h-BN (P63/mmc, hexagonal), C_N–Va_N complex, at the measured lattice, charge +1, spin 1/2, about Cs symmetry, nucleus: N with 3 B at 1.41 to 1.49 Å, 2.5 Å from the atom with the most spin | DD-PBE0 on HSE06 geometries | isotropic ¹⁴N hyperfine coupling a 2.01 MHz | axial ¹⁴N hyperfine coupling b (A∥ = a + 2b) 3.08 MHz | quadrupole coupling eQVzz/h of ¹⁴N -0.68 MHz | net spin on the atom (in its Voronoi cell) 0.057 electrons
wurtzite AlN, Pd_Al, charge 0, spin 3/2, about C3v symmetry, nucleus: N with 4 Al at 1.88 to 1.90 Å, 4.8 Å from the atom with the most spin, mean of 6 alike | DD-PBE0 on HSE06 geometries | isotropic ¹⁴N hyperfine coupling a 0.71 MHz | axial ¹⁴N hyperfine coupling b (A∥ = a + 2b) 0.31 MHz | quadrupole coupling eQVzz/h of ¹⁴N -0.13 MHz | net spin on the atom (in its Voronoi cell) 0.015 electrons